crystal, space group, theory, reflectance at 589 nm [%], refractive index at 589 nm, extinction coefficient at 589 nm, refractive index at 193 nm, extinction coefficient at 193 nm
Ag1 Cu1 O2 P2 Th2, P-4m2, OFR2, 45.37, 4.629, 1.485, 2.171, 1.833
ZrNbGa, P4/nmm, r²SCAN, 47.65, 3.071, 2.625, 1.672, 1.852